Simulation summary

Formula & Symmetry & Theory & Result \\
\hline
AuGa$_3$Y$_4$ & #25 & r²SCAN & elastic constant C$_{11}$ 101 GPa; elastic constant C$_{12}$ 69.6 GPa; elastic constant C$_{13}$ 45.8 GPa; elastic constant C$_{22}$ 123 GPa; elastic constant C$_{23}$ 44.6 GPa; elastic constant C$_{33}$ 139 GPa \\
BFKO$_4$P & #9 & r²SCAN & elastic constant C$_{46}$ -0.3 GPa \\
VCoAs & Pnma & r²SCAN & elastic constant C$_{11}$ 274 GPa; elastic constant C$_{12}$ 109 GPa; elastic constant C$_{13}$ 96.3 GPa; elastic constant C$_{22}$ 292 GPa; elastic constant C$_{23}$ 110 GPa; elastic constant C$_{33}$ 353 GPa \\
CaPd$_2$Zn$_3$ & #191 & r²SCAN & elastic constant C$_{11}$ 134 GPa; elastic constant C$_{12}$ 58.0 GPa; elastic constant C$_{13}$ 80.7 GPa; elastic constant C$_{33}$ 195 GPa; elastic constant C$_{44}$ 42.7 GPa \\